{"compound": "orthorhombic TlPSSe2", "space_group": "No. 71", "method": "GGA-PBEsol", "bulk modulus B0 [GPa]": 19}
{"compound": "tetragonal Be2PAt", "space_group": "No. 122", "method": "PET-MAD-S 1.6+D3(BJ) (machine-learned potential)", "bulk modulus B0 [GPa]": 55}
{"compound": "cubic Mg6Si2N", "space_group": "No. 225", "method": "GGA-PBEsol", "bulk modulus B0 [GPa]": 67}
{"compound": "trigonal SrAg2S2", "space_group": "No. 164", "method": "PET-MAD-S 1.6 (machine-learned potential)", "bulk modulus B0 [GPa]": 56}
{"compound": "K2SnNbO6", "space_group": "Fm-3m", "method": "GGA-PBEsol", "bulk modulus B0 [GPa]": 157}
{"compound": "tetragonal CdPbSe2", "space_group": "No. 123", "method": "SevenNet-0 (machine-learned potential)", "bulk modulus B0 [GPa]": 51}
{"compound": "trigonal RhNi2Al3", "space_group": "No. 164", "method": "SevenNet-l3i5 (machine-learned potential)", "bulk modulus B0 [GPa]": 165}
{"compound": "tetragonal ZrO2", "space_group": "No. 137", "experiment": "ZrO2 (phase not stated): bulk modulus 212 GPa", "method": "r²SCAN", "bulk modulus B0 [GPa]": 191}
{"compound": "tetragonal Cs2K2Mg4Sb3As", "space_group": "No. 107", "method": "PET-OMat-S+D3(BJ) (machine-learned potential)", "bulk modulus B0 [GPa]": 22}
{"compound": "monoclinic Na6Al2As3P", "space_group": "No. 8", "method": "GGA-PBEsol", "bulk modulus B0 [GPa]": 24}
{"compound": "hexagonal KBC", "space_group": "No. 194", "method": "SevenNet-0 (machine-learned potential)", "remark": "doubtful: it relaxed to a cell whose proportions differ from the given one's by over 8%", "bulk modulus B0 [GPa]": 112}
{"compound": "monoclinic Mg3Zn3S2Te4", "space_group": "No. 8", "method": "GGA-PBEsol", "bulk modulus B0 [GPa]": 48}
{"compound": "rhombohedral Sc6GaN7", "space_group": "No. 148", "method": "PET-OMat-S (machine-learned potential)", "bulk modulus B0 [GPa]": 193}
{"compound": "TaNbAs2P2", "space_group": "Cm", "method": "r²SCAN", "bulk modulus B0 [GPa]": 152}
{"compound": "hexagonal MgAgBi", "space_group": "No. 186", "method": "r²SCAN", "bulk modulus B0 [GPa]": 53}
{"compound": "monoclinic Ag2AuCu2", "space_group": "No. 8", "method": "PET-OMAD-S (machine-learned potential)", "bulk modulus B0 [GPa]": 139}